| formula | method | result |
|---|---|---|
| cyclo[C(CH$_{3}$)CHC(CH$_{3}$)OSiO]* on Rh(111) | rev-vdW-DF2 | smallest bond length between Si of the adsorbate and Rh of the surface 2.26 Å; maximum C-C bond length within the adsorbate 1.49 Å; max. C-O bond length (adsorbate) 1.32 Å; O–Si bond length in the adsorbate 1.77 Å |
| SiF adsorbed on Si-terminated MnP-type RhSi(011) (axes b < a < c) | rev-vdW-DF2 | smallest bond length between Si of the adsorbate and Rh of the surface 2.40 Å; d$_{min}$(Si_ads-Si_surf) 2.52 Å; F–Si bond length in the adsorbate 1.61 Å |